First-principles data

Cs2CuAuCl6 (I4/mmm), Se substituting for Cl (next to 1 Au), 1 in 18 by r2SCAN+D3(BJ) -> net spin moment of the cell 1 μB, largest spin moment on one atom 0.549 μB
SnGe3O8 (Pmmm), Al substituting for Ge (site 3 of 3), 1 in 9 by hybrid DFT (HSE06) (remark: doubtful) -> net spin moment of the cell 1 μB
M'-YTaO4, In(Ta) defect, 1 in 4 by DFT (PBEsol) -> net spin moment of the cell 2 μB, largest spin moment on one atom 0.505 μB
Na3VF6 (P21/c, #14), Hf(V) defect, 1 in 4 by r2SCAN+D3(BJ) -> net spin moment of the cell 7 μB, largest spin moment on one atom 1.925 μB
In5Ga2P3As4 (Cm, #8), neutral V(In) defect (site 2 of 5), 42-atom cell by DFT (PBEsol) (remark: doubtful: the moment doesn't fit the electron count, so bands are partly filled on this k-mesh) -> net spin moment of the cell 0.555 μB, largest spin moment on one atom 0.104 μB
ordered Cd0.875Hg0.125S0.25Se0.75 (P3m1, #156), neutral V(Cd) defect (site 2 of 3), 32-atom cell by GAM (remark: doubtful: the moment doesn't fit the electron count, so bands are partly filled on this k-mesh) -> net spin moment of the cell 0.756 μB, largest spin moment on one atom 0.092 μB
chalcopyrite AgAlTe2, Zr(Al) defect, 1 in 10 by MVS -> net spin moment of the cell 1.007 μB, largest spin moment on one atom 0.651 μB
Al5P3As2 (C2), neutral As vacancy, 30-atom cell by WC -> net spin moment of the cell 0.988 μB, largest spin moment on one atom 0.051 μB